{"formula": "Ru", "sg": "P63/mmc", "case": "Mo-F pair (Mo on Ru's site and F off-centre on a vacant Ru site), 96-site supercell", "xc": "RPBE on rescaled r²SCAN geometries", "remark": "not checked against measurements; may include binding to the vacancy beside F; the interaction reaches far, so further shells and periodic images may matter; only an order of magnitude, with no vibrational entropy", "log10 of the equilibrium association constant K = [XY]/([X][Y]) in dilute solution at 100 °C (pair and free-solute concentrations per host atom)": 6.0, "log10 of the equilibrium association constant K = [XY]/([X][Y]) in dilute solution at 400 °C (pair and free-solute concentrations per host atom)": 3.5}